Calculated properties

Mg2Zr5N8 in Immm
functional: r²SCAN
theoretical minimum direct band gap: 1.51 eV